{"compound": "CH2NH on the mixed cobalt/silicon-terminated CoSi (100) surface", "method": "rev-vdW-DF2", "remark": "this method missed its lab check", "chemisorption or physisorption energy (negative if bound) [eV]": -1.98, "energy of formation from CH4(g), NH3(g) and H2(g) [eV]": 0.42}
{"compound": "MoCl5 adsorbed on an amorphous SiO2 surface carrying 4.1 F per nm²", "system": "undissociated, 0.69 molecules/nm²", "method": "rev-vdW-DF2//r²SCAN+rVV10", "remark": "not checked against measurements; one small patch, and a learned potential made the glass; the surface is metastable, as it has a lower form", "E_slab+ads − E_slab − E_ads,free [eV]": -0.53}
{"compound": "HfCp(NMe2)3 adsorbed on fluorinated monoclinic HfO2(-111), with 18.3 F per nm²", "system": "coverage 0.76 per nm², intact", "method": "r²SCAN+rVV10 in VASP", "remark": "not checked against measurements; the surface is metastable, as it has a lower form; a bond of the surface opens", "E_slab+ads − E_slab − E_ads,free [eV]": -1.85}
{"compound": "AlHMe2 adsorbed on bare Ru(0001)", "system": "undissociated, 0.99 molecules/nm²", "method": "rev-vdW-DF2", "remark": "the same calculation in r2SCAN+rVV10 missed its lab check; counts from the monomer, though the vapour can be largely dimers; at best metastable, as a reacted form is lower in r2SCAN+rVV10", "E_slab+ads − E_slab − E_ads,free [eV]": -2.57}